Computed values

DFT (PBEsol) run on niobium (Im-3m), P interstitial (remark: not checked against measurements) finished: defect formation energy relative to the lowest-energy P site = 1.12 eV
PBEsol ΔSCF on r2SCAN+rVV10 geometries run on amorphous SiO2 bearing 4.1 OH groups per square nanometer, Zr atom (in C12H34N4Zr; bonded to 4 N, and to O of the surface) of reacted Zr(NEtMe)4 (turned into C12H34N4Zr (with H2 from the slab, on O)), adsorbed at an areal density of 0.69/nm² (remark: not checked against measurements; one small patch, and a learned potential made the glass; the surface is metastable, as it has a lower form; other products may be lower; less sure for a transition metal in a compound) finished: core-level Zr 3d5/2 binding-energy shift (relative to Zr bonded to 4 N in gaseous Zr(NEtMe)4) = 1.79 eV
r2SCAN+rVV10 run on clean (100) surface of TiN, reaction Ru(dmbd)(CO)3 → Ru(CO)3* + dmbd* (Ru(dmbd)(CO)3 = tricarbonyl(2,3-dimethylbutadiene)ruthenium) at a full inhibitor layer of trimethoxy(propyl)silane (bound by Si(nPr)(OMe)3 → SiC5H13O2* + CH3O*; 1.7 per nm²), less one molecule per cell,, slab cell with a surface area of 1.78 nm² (remark: not checked against measurements; an unconfirmed saddle) finished: transition-state energy relative to the separated reactants = -0.51 eV, activation barrier from the adsorbed state = 1.20 eV, transition-state destabilization by the inhibitor (positive if raised), inhibited minus uninhibited surface at their respective best sites = 0.54 eV
PBE0-D3(BJ)//ωB97X-D3(BJ) run on O atom elimination from SOCl upon gas-phase electron capture to leave the SCl⁻ anion (remark: not checked against measurements) finished: thermochemical threshold at 0 K = 2.44 eV
LAK on r2SCAN geometries run on amorphous InGaZnO4 quenched at 3 K/ps, O atom (bonded to 1 In, 2 Ga and 1 Zn; to 1 In and 2 Ga without the defect; 2.45 Å from the defect) at interstitial H (charge -1; as H on metal; nearest metals In at 1.8 Å, Ga at 2.1 Å, Ga at 2.6 Å, Ga at 2.8 Å and Ga at 2.8 Å) (remark: such values missed their lab check; a learned potential made the glass; usually not the lowest form at this charge; includes a lasting rearrangement of the glass) finished: ¹⁷O QCC (C_Q) = 2.60 MHz
ωB97M-V//ωB97X-D3(BJ) run on gaseous Ti(OMe)⁻, anion of: methoxotitanium finished: multiplicity of the electronic ground state = 3
PBEsol on HSE06 geometries run on β-gallium oxide (C2/m), Co at the Ga position, charge -1, spin 3/2, on the Ga site with 6 O at a mean 2.00 Å, about Cs symmetry, nucleus: O with 3 Ga at 1.84 to 2.03 Å and 1 Co at 2.09 Å, 2.09 Å from the atom with the most spin, mean of 3 alike (remark: the sign means little, as η is near 1) finished: oxygen-17 quadrupole coupling constant (QCC) = -3.02 MHz
r2SCAN ΔSCF run on silicon-I, pair made of a substitutional S dopant and a substitutional C dopant, charge 0, atom: S with 3 Si at 2.30 to 2.31 Å, part of the defect (remark: such values missed their lab check, which had only other elements; one k-point can split like atoms by about 0.3 eV; less sure, as charge may have moved towards the hole) finished: S 2p core-level shift with respect to S_Si in the 0 charge state = 0.15 eV, final-state relaxation contribution to the S 2p BE shift (reference: S on the Si sublattice at charge 0) = 0.38 eV